| crystal | space group | functional | result |
|---|---|---|---|
| Rb2N2Cl | C2/m, No. 12 | r2SCAN+rVV10 | electron effective mass for density of states calculations 5.5 m₀; conduction-band effective DOS at 300 K 3.3e+20 cm⁻³; energy separation to the next conduction band of the same spin 0.13 eV; hole effective mass 2.3 m₀; effective hole mass for density of states calculations 4.8 m₀; effective density of states in the valence band at 300 K 2.6e+20 cm⁻³ |
| Sr4NF5 | Immm | r²SCAN | electron effective mass for density of states calculations 0.48 m₀; conduction-band effective DOS at 300 K 8.5e+18 cm⁻³; energy offset of the second conduction band from the first 1.07 eV; hole effective mass 5.7 m₀; effective hole mass for density of states calculations 10 m₀; effective density of states in the valence band at 300 K 8.3e+20 cm⁻³ |
| LaAgSnTe3 | P21/m, No. 11 | r2SCAN+rVV10 | electron effective mass for density of states calculations 0.86 m₀; conduction-band effective DOS at 300 K 2e+19 cm⁻³; energy offset of the second conduction band from the first 0.01 eV; hole effective mass 0.35 m₀; effective hole mass for density of states calculations 0.55 m₀; effective density of states in the valence band at 300 K 1e+19 cm⁻³ |
| Ta3SBr6Cl | P3m1, No. 156 | r2SCAN+rVV10 | electron effective mass for density of states calculations 5.8 m₀; conduction-band effective DOS at 300 K 3.5e+20 cm⁻³; energy offset of the second conduction band from the first 0.95 eV; hole effective mass 7.2 m₀; effective hole mass for density of states calculations 10 m₀; effective density of states in the valence band at 300 K 8e+20 cm⁻³ |
| Pb8Zn(BO3)6 | R-3, No. 148 | r²SCAN | electron effective mass for density of states calculations 5.6 m₀; conduction-band effective DOS at 300 K 3.3e+20 cm⁻³; energy offset of the second conduction band from the first 0.31 eV; hole effective mass 3.7 m₀; effective hole mass for density of states calculations 3.9 m₀; effective density of states in the valence band at 300 K 2e+20 cm⁻³ |
| sodium cerate | C2/m, No. 12 | r²SCAN | electron effective mass for density of states calculations 17 m₀; conduction-band effective DOS at 300 K 1.8e+21 cm⁻³; energy offset of the second conduction band from the first 0.05 eV; hole effective mass 3.6 m₀; effective hole mass for density of states calculations 5.5 m₀; effective density of states in the valence band at 300 K 3.2e+20 cm⁻³ |
| Cs2Mg2S3 | C2/m, No. 12 | r2SCAN+rVV10 | electron effective mass for density of states calculations 0.34 m₀; conduction-band effective DOS at 300 K 5e+18 cm⁻³; energy offset of the second conduction band from the first 1.09 eV; hole effective mass 2.5 m₀; effective hole mass for density of states calculations 4.4 m₀; effective density of states in the valence band at 300 K 2.3e+20 cm⁻³ |
| Ca3SiO | Pm-3m, No. 221 | r²SCAN | electron effective mass for density of states calculations 0.24 m₀; conduction-band effective DOS at 300 K 3e+18 cm⁻³; energy offset of the second conduction band from the first 0.00 eV; hole effective mass 0.12 m₀; effective hole mass for density of states calculations 0.33 m₀; effective density of states in the valence band at 300 K 4.7e+18 cm⁻³ |
| BaCO3 | C2/c | r²SCAN | electron effective mass for density of states calculations 1.2 m₀; conduction-band effective DOS at 300 K 3.1e+19 cm⁻³; energy offset of the second conduction band from the first 0.59 eV; hole effective mass 3.8 m₀; effective hole mass for density of states calculations 4.7 m₀; effective density of states in the valence band at 300 K 2.6e+20 cm⁻³ |
| Cs4PbO4 | P21/c, No. 14 | r2SCAN+rVV10 | electron effective mass for density of states calculations 0.53 m₀; conduction-band effective DOS at 300 K 9.7e+18 cm⁻³; energy offset of the second conduction band from the first 0.15 eV; hole effective mass 4.9 m₀; effective hole mass for density of states calculations 5.1 m₀; effective density of states in the valence band at 300 K 2.9e+20 cm⁻³ |
| CsIn5S8 | C2/m, No. 12 | r²SCAN | electron effective mass for density of states calculations 0.21 m₀; conduction-band effective DOS at 300 K 2.4e+18 cm⁻³; energy offset of the second conduction band from the first 0.75 eV; hole effective mass 1.4 m₀; effective hole mass for density of states calculations 3.2 m₀; effective density of states in the valence band at 300 K 1.5e+20 cm⁻³ |
| C6H11N3O6 | P-1, No. 2 | r2SCAN+rVV10 | electron effective mass for density of states calculations 9.9 m₀; conduction-band effective DOS at 300 K 7.8e+20 cm⁻³; energy offset of the second conduction band from the first 0.01 eV; effective hole mass for density of states calculations 28 m₀; effective density of states in the valence band at 300 K 3.7e+21 cm⁻³; VB1–VB2 splitting 0.01 eV |
| 2H-vanadium disulfide | P63/mmc, No. 194 | r2SCAN+rVV10 | electron effective mass for density of states calculations 7.6 m₀; conduction-band effective DOS at 300 K 5.2e+20 cm⁻³; energy separation to the next conduction band of the same spin 0.60 eV; hole effective mass 1.2 m₀; effective hole mass for density of states calculations 1.2 m₀; effective density of states in the valence band at 300 K 3.5e+19 cm⁻³ |
| K3Rh3NpS8 | R-3m, No. 166 | r²SCAN | electron effective mass for density of states calculations 1.7 m₀; conduction-band effective DOS at 300 K 5.7e+19 cm⁻³; energy separation to the next conduction band of the same spin 0.01 eV; hole effective mass 9.0 m₀; effective hole mass for density of states calculations 9.9 m₀; effective density of states in the valence band at 300 K 7.8e+20 cm⁻³ |
| Ag2PbMnF8 | P2/m | r2SCAN+U | electron effective mass for density of states calculations 6.0 m₀; conduction-band effective DOS at 300 K 3.7e+20 cm⁻³; energy separation to the next conduction band of the same spin 0.20 eV; hole effective mass 9.7 m₀; effective hole mass for density of states calculations 12 m₀; effective density of states in the valence band at 300 K 1e+21 cm⁻³ |
| C4H8K2N4NiO10 | P21/c, No. 14 | r2SCAN+U+rVV10 | electron effective mass for density of states calculations 23 m₀; conduction-band effective DOS at 300 K 2.8e+21 cm⁻³; energy offset of the second conduction band from the first 0.00 eV; hole effective mass 8.8 m₀; effective hole mass for density of states calculations 6.5 m₀; effective density of states in the valence band at 300 K 4.2e+20 cm⁻³ |